Computed values

Compound & Symmetry & System & Functional & Calculated band gap [eV] \\
\hline
CrNiF$_{6}$ & R$\bar{3}$ & - & HSE06 & 2.7 \\
yttrium(III) iodide & P6$_{3}$/m & lattice fixed to that of NpI$_{3}$ & r2SCAN+SOC & 2.3 \\
Hf$_{2}$Nb$_{2}$WC$_{5}$ & R3m & pressure: 1.5 GPa & PBEsol & 0.0 \\
C$_{15}$H$_{10}$Te$_{2}$ & P$\bar{1}$ & - & HSE06+D3 & 1.2 \\
C$_{4}$H$_{7}$BrINTe$_{2}$ & Cc & +2% strain applied along the [001] axis & PBE0-1/3 & 4.0 \\
Hf$_{2}$Zr$_{4}$MnSn$_{2}$ & Amm2 & - & WC & 0.0 \\
MoRh$_{6}$Ga & P4/mmm & +2.4% strain applied along the [100] axis & LDA (VWN) & 0.0 \\
ordered Si$_{0.5}$Ge$_{0.5}$S$_{2}$ & I$\bar{4}$ & (100) in-plane biaxial strain of -3% & r2SCAN & 2.7 \\
Mn$_{2}$CrGaO$_{6}$ & R3 & - & r2SCAN & 0.3 \\
In$_{4}$Al$_{2}$N$_{5}$As & P3m1 & - & HSE06 & 0.0 \\
MnCoNi2B4 & Pm & - & LDA & 0.0 \\
Nb$_{2}$MoGe$_{2}$Si$_{4}$ & C2 & pressure: 6 GPa & PBEsol & 0.0 \\